Within r2SCAN meta-GGA, monoclinic Bi3Tl2KS6 [C2/m] is found to have a mean distance from Tl to its 6 nearest neighbours of 3.207 Å and a mean distance from K to its 6 nearest neighbours of 3.194 Å.